Simulation summary

Formula  Symmetry  Case  Theory  Remark  Result
15R-ZnS  -  +4.5% equibiaxial strain in (0001)  DFT (PBEsol)  -  lowest q = 0 optical phonon frequency ν$_{opt}$ (minus sign if imaginary) 49.14 cm^-1
trigonal Al$_{3}$As$_{2}$Sb  #156  2 GPa  DFT (r2SCAN)  -  lowest q = 0 optical phonon frequency ν$_{opt}$ (minus sign if imaginary) 38.36 cm^-1; mean phonon thermal conductivity κ$_{ph}$ at a temperature of 300 K 33.95 W/(m·K); κ$_{lat}$ ⊥ c at 300 K 41.28 W/(m·K); κ$_{l}$,avg (300 K, no isotope scattering) 34.27 W/(m·K)
orthorhombic Rb$_{2}$VI$_{3}$F  #71  in the unit cell of K$_{2}$VI$_{3}$F  DFT (r2SCAN)  -  lowest q = 0 optical phonon frequency ν$_{opt}$ (minus sign if imaginary) 30.68 cm^-1
Ba2MgSeO6  Fm-3m  -  MACE-MPA-0+D3(BJ) (machine-learned potential)  -  lowest q = 0 optical phonon frequency ν$_{opt}$ (minus sign if imaginary) 132.2 cm^-1
rhombohedral TiV$_{2}$MoO$_{6}$  #146  +1.2% equibiaxial strain in (11$\bar{2}$0)  DFT (r2SCAN)  doubtful  lowest q = 0 optical phonon frequency ν$_{opt}$ (minus sign if imaginary) 182.5 cm^-1
rhombohedral SrNiAuCd  #160  +4.5% equibiaxial strain in (11$\bar{2}$0)  hybrid DFT (HSE06)  -  lowest q = 0 optical phonon frequency ν$_{opt}$ (minus sign if imaginary) 59.38 cm^-1
trigonal BaCaAu$_{2}$Sb$_{2}$  #164  -  hybrid DFT (HSE06)  -  lowest q = 0 optical phonon frequency ν$_{opt}$ (minus sign if imaginary) 38.18 cm^-1
rhombohedral Ag$_{6}$TeSe$_{6}$  #166  -  hybrid DFT (HSE06)  -  lowest q = 0 optical phonon frequency ν$_{opt}$ (minus sign if imaginary) 21.80 cm^-1